Calculated properties

monoclinic ordered TlGaSe0.5TeS0.5 (space group Pm); PET-OMAD-S (machine-learned potential) (remark: doubtful: the cell and its end members may not have kept one structure); energy of mixing from Tl2Ga2SeTe3 and Tl2Ga2SeS3 in the Pma2 structure 11.49 meV/atom
tetragonal Au4V (space group I4/m); SevenNet-l3i5 (machine-learned potential); volume 17.4 Å³/atom
GaAl, (10-10) film, about 8 Å thick ({211} on the underlying cubic axes), with In for the outermost Al; GGA-PBE (remark: doubtful); density of states within about 0.2 eV of the Fermi level 0.441 states/eV per atom
monoclinic ordered W0.5Mo0.5S0.5Se1.5 (space group Cm), neutral Se self-interstitial (Se_i), 24-site supercell; PBE+D3(BJ); largest shift of a host atom 1.020 Å
ordered HfTe1.75Se0.25, isolated sheet; GGA-PBE; work function 4.73 eV
(110) θ-Al2O3 surface, film 5.7 angstroms in thickness; GGA-PBEsol; mean distance to the nearest neighbour 1.790 Å; distance between the film's outermost nuclei 5.150 Å; shortest distance between two atoms 1.711 Å
4H-Se2Sn, isolated sheet, layer count 3; PBE+D3(BJ); mean distance to the nearest neighbour 2.731 Å; height between the outermost atoms 15.27 Å; mean spacing of the layers 6.035 Å
monoclinic LuNbO8ScTa (space group P2); GGA-PBE; volume 12.3 Å³/atom
In2GaAl2Sb5 (space group Cm), Pb substituting for Al (site 1 of 2), 1 in 6; RPBE (remark: doubtful: it includes the strain energy of another functional's geometry); substitution energy 0.68 eV
(10-10) MgZn2-type Os2Zr surface, film 4.5 angstroms in thickness; r²SCAN; work function 3.88 eV
rock-salt SnTe (space group Fm-3m); vdW-DF; bulk modulus 35 GPa [lab value: bulk modulus 42 GPa (rock-salt)]
orthorhombic BiNaS2 (space group Fdd2); PBE+D3(BJ) (remark: doubtful: it includes the strain energy of another functional's geometry); formation energy -0.87 eV/atom
(100) orthorhombic AuCuSn2 surface (space group Pnnm), film 10.5 angstroms in thickness; PBE+D3; work function 4.46 eV
(110) rock-salt NSc surface (space group Fm-3m), film 9.5 angstroms in thickness; revPBE; computed smallest direct gap 0.799 eV [lab value: bulk NSc (rock-salt, Fm-3m): smallest direct gap 2.1 eV]
trigonal CGa2O (space group P3m1); GGA-PBEsol; lattice constant a 3.300 Å; lattice constant c 5.229 Å
ZrGeTe4 (space group Cmc21), (110) surface, 11.5 Å film; HSE06@PBE; electron affinity 4.08 eV
rhombohedral ordered PbS0.5Se0.5 (space group R-3m); GGA-PBE; formation energy -0.55 eV/atom
trigonal ordered In0.25Ga0.75Se (space group P3m1), neutral vacant In site (Va_In), 32-atom host supercell, chemical potentials taken from the elemental phases; PBE+D3(BJ); formation energy 2.90 eV
PdZn (space group R-3m), (11-20) surface, 5.7 Å film; GGA-PBE; computed band gap 0.00 eV
rhombohedral ordered Ga0.8Al0.2As (space group R3m), Ga-site Cd (Cd_Ga) (site 4 of 4), 1 out of 16; GGA-PBE (remark: doubtful); net spin moment of the cell 0.481 μB; largest spin moment on one atom 0.044 μB
rhombohedral Bi2MnSe2Te2 (space group R-3m); LDA (remark: without LO-TO splitting); highest zone-center phonon 175 cm-1
(111) vacancy-ordered double perovskite Cs2I6Sn surface, film 13.9 angstroms in thickness; PBE+D3 (remark: doubtful: it includes the strain energy of another functional's geometry); surface energy 0.15 J/m2
(001) C54 Si2Ti surface (space group Fddd), film 12.8 angstroms in thickness; GGA-PBEsol; density of states within about 0.2 eV of the Fermi level 0.562 states/eV per atom
tetragonal ordered KBr0.5Cl0.5 (space group P4/mmm), neutral vacant Br site (Va_Br), 32-site supercell; HSE06@PBE; computed widest gap near the Fermi level 4.338 eV; computed gap between filled and empty levels 0.684 eV; net spin moment of the cell 0.998 μB; largest spin moment on one atom 0.010 μB
monoclinic CGeSi6 (space group Cm); GGA-PBE; mean distance from Ge to its 4 nearest neighbours 2.327 Å; mean distance from C to its 4 nearest neighbours 2.059 Å
tetragonal AuK2ORb (space group P4/mmm); GGA-PBEsol; bulk modulus 21 GPa
(110) orthorhombic FeNiPt2 surface (space group Pmmm), film 8.6 angstroms in thickness; GGA-PBEsol; density of states within about 0.2 eV of the Fermi level 1.111 states/eV per atom; spin polarisation near the Fermi level -46.36 %; largest spin moment on one atom 3.093 μB
Mg3ZnO4 (space group Pm-3m), neutral Zn-on-Mg antisite, 32-atom cell, from the pure elements; GGA-PBE (remark: doubtful: it includes the strain energy of another functional's geometry); formation energy 2.71 eV
monoclinic Mo3PtSSe4Te3 (space group Pm); MACE-MPA-0 (machine-learned potential) (remark: doubtful: it includes the strain energy of another functional's geometry); formation energy -0.40 eV/atom
cubic GeMn3 (space group Pm-3m), neutral vacant Ge site (Va_Ge), 32-site supercell; LDA; density of states within about 0.4 eV of the Fermi level 1.367 states/eV per atom; spin polarisation near the Fermi level 41.56 %; net spin moment of the cell 35.66 μB; largest spin moment on one atom 1.698 μB
tetragonal NaPd2Sc (space group P4/mmm); PET-OMAD-S (machine-learned potential); formation energy -0.54 eV/atom
Li2AuCd (space group Fm-3m), neutral Cd vacancy, 32-atom cell; r²SCAN; density of states within about 0.4 eV of the Fermi level 0.292 states/eV per atom